First-principles data

With LDA, we obtain for LiMg2Mn3O8 [R3m] a density of states within about 0.4 eV of the Fermi level of 0.231 states/eV per atom, a spin polarisation near the Fermi level of -90.10 % and a largest spin moment on one atom of 2.192 μB.

With optB88-vdW, we obtain for IrMoO5 [Pmma] (shear strain of +1.2% between the [001] and [010] directions) a density of states within about 0.4 eV of the Fermi level of 0.401 states/eV per atom, an energy relative to the unstrained cell of 0.343 meV/atom and a shear stress of 0.776 GPa.

With GGA-PBEsol, we obtain for ordered AuAl1.25Ga0.75 [P-42m] a density of states within about 0.4 eV of the Fermi level of 0.334 states/eV per atom.

Calculations on SnGeGaSb3S8 [Pm] with PBE+D3(BJ) yield a density of states within about 0.4 eV of the Fermi level of 0.199 states/eV per atom.

With PBE+D3(BJ), we obtain for Ta4SnSe10 [R3m] (biaxially strained by +2.4% in the (0001) plane, cell otherwise fixed) (remark: doubtful) a density of states within about 0.4 eV of the Fermi level of 0.628 states/eV per atom.

Calculations on Hf5NbC3N3 [P3m1] with rSCAN yield a density of states within about 0.4 eV of the Fermi level of 0.243 states/eV per atom.

Calculations on ordered Hf0.5Zr0.5ReSi [P-62m] with GGA-PBEsol yield a density of states within about 0.4 eV of the Fermi level of 0.263 states/eV per atom.

Calculations on SrAlSn [P63/mmc] with GGA-PBEsol yield a density of states within about 0.4 eV of the Fermi level of 0.212 states/eV per atom, a shear modulus (Hill average) of 32.00 GPa, a Young's modulus (Hill average) of 76.92 GPa, an elastic constant C11 of 100.2 GPa, an elastic constant C12 of 29.95 GPa and an elastic constant C13 of 25.36 GPa.

With LDA, we obtain for TiIrO4 [P21/c] a density of states within about 0.4 eV of the Fermi level of 0.380 states/eV per atom.

Calculations on ScZnSi [P-6m2] (same cell size and shape as ScAuSi) with GGA-PBE yield a density of states within about 0.4 eV of the Fermi level of 0.497 states/eV per atom and a highest zone-centre vibration of the computed cell of 307.8 cm⁻¹.

With GGA-PBE, we obtain for AuCuSn2 [P-3m1] (+3% biaxial strain parallel to (0001)) a density of states within about 0.4 eV of the Fermi level of 0.351 states/eV per atom.

Calculations on CoAgP4 [P21/c] (same cell size and shape as CoAgAs4) with GGA-PBE yield a density of states within about 0.4 eV of the Fermi level of 0.506 states/eV per atom.

Calculations on CaMg4Mn [P-6m2] with GGA-PBEsol yield a density of states within about 0.4 eV of the Fermi level of 0.761 states/eV per atom, a spin polarisation near the Fermi level of -28.88 % and a largest spin moment on one atom of 3.961 μB.

Calculations on potassium tetrafluoroargentate(II) [C2/m] with rev-vdW-DF2 (remark: doubtful) yield a density of states within about 0.4 eV of the Fermi level of 0.386 states/eV per atom.

With WC, we obtain for BaFeO3 [Pm-3m] (non-spin-polarized) (remark: doubtful) a density of states within about 0.4 eV of the Fermi level of 1.181 states/eV per atom.

With GGA-PBE, we obtain for V2WTiO8 [Pm] a density of states within about 0.4 eV of the Fermi level of 0.388 states/eV per atom and a spin polarisation near the Fermi level of 69.29 %.

Calculations on Ga3N2Sb [P3m1] (same cell size and shape as Ga3N2As) with r²SCAN yield a density of states within about 0.4 eV of the Fermi level of 0.226 states/eV per atom.

Calculations on MoReS2Te2 [Imm2] (+2.4% biaxial strain parallel to (001)) with r²SCAN+rVV10 (remark: doubtful: the average over energy may be far from the value at the Fermi level itself, and can even change the other way) yield a density of states within about 0.4 eV of the Fermi level of 0.412 states/eV per atom.

With TPSS, we obtain for In2GaAsSb2 [C2/m] (C2 order with 50% unlike pairs) a density of states within about 0.4 eV of the Fermi level of 0.499 states/eV per atom.

Calculations on CrTiCN [Cm] (+2% biaxial strain parallel to (001)) with GGA-PBEsol yield a density of states within about 0.4 eV of the Fermi level of 0.367 states/eV per atom, a largest spin moment on one atom of 1.596 μB, an energy relative to the unstrained cell of 12.85 meV/atom and a mean in-plane stress, positive in tension of 11.38 GPa.

Calculations on Na2Mn3TaO8 [R-3m] with GGA-PBEsol (remark: not the ground state) yield a density of states within about 0.4 eV of the Fermi level of 0.447 states/eV per atom, a spin polarisation near the Fermi level of 82.33 % and a largest spin moment on one atom of 3.280 μB.

With vdW-DF-cx, we obtain for ordered WZrS2.5Se1.5 [P3m1] a density of states within about 0.4 eV of the Fermi level of 0.222 states/eV per atom.

Calculations on La3Ru8B6 [Fmmm] (shear strain of +5.4% between the [100] and [001] directions) with r²SCAN yield a density of states within about 0.4 eV of the Fermi level of 0.631 states/eV per atom, an energy relative to the unstrained cell of 9.364 meV/atom and a shear stress of 4.190 GPa.

Calculations on Mo3SnS8 [Pmm2] (+1.2% biaxial strain parallel to (010)) with LDA (remark: doubtful: the average over energy may be far from the value at the Fermi level itself, and can even change the other way) yield a density of states within about 0.4 eV of the Fermi level of 0.226 states/eV per atom.

Calculations on cadmium oxide [P3121] (same cell size and shape as HgO) with LDA (remark: doubtful) yield a density of states within about 0.4 eV of the Fermi level of 0.055 states/eV per atom.

Calculations on Ag5Pb2O6 [P-31m] (-1.2% uniaxial strain along [0001]) with vdW-DF-C09 yield a density of states within about 0.4 eV of the Fermi level of 0.122 states/eV per atom, an energy relative to the unstrained cell of 0.823 meV/atom and a uniaxial stress, positive in tension of -1.443 GPa.

Calculations on Fe3Co4Ni2Si3 [P-3m1] (+1% biaxial strain parallel to (0001)) with GGA-PBE yield a density of states within about 0.4 eV of the Fermi level of 0.876 states/eV per atom, a spin polarisation near the Fermi level of -50.99 %, a largest spin moment on one atom of 2.787 μB, an energy relative to the unstrained cell of 1.893 meV/atom and a mean in-plane stress, positive in tension of 2.706 GPa.

Calculations on V3Al2N [P4132] (+2% biaxial strain in the (001) plane) with revPBE yield a density of states within about 0.4 eV of the Fermi level of 0.630 states/eV per atom.

With GGA-PBEsol, we obtain for ordered Zr0.125Ti0.875Si [Amm2] a density of states within about 0.4 eV of the Fermi level of 0.589 states/eV per atom.

Calculations on TiNbCN [Cm] (+0.75% biaxial strain parallel to (001)) with GGA-PBE yield a density of states within about 0.4 eV of the Fermi level of 0.350 states/eV per atom.

Calculations on ordered SnTe1.5Se0.5 [R-3m] with r²SCAN (remark: doubtful) yield a density of states within about 0.4 eV of the Fermi level of 0.454 states/eV per atom.

With GGA-PBE, we obtain for Li2MnCo3O8 [R3m] (remark: doubtful) a density of states within about 0.4 eV of the Fermi level of 0.405 states/eV per atom, a spin polarisation near the Fermi level of 78.53 % and a largest spin moment on one atom of 3.057 μB.